H on O's site in a stack of monoclinic HfO2(010) between TiN(001) electrodes, 1.8 Å from the electrode's outer plane at interface 1, at a site bonded to 3 Hf + 1 Ti, 9.4×10¹³ per cm² / r2SCAN (remark: one site in one model; only its sign was checked against measurements) / shift of the electron barrier (positive if the effective work function rises): -0.24 eV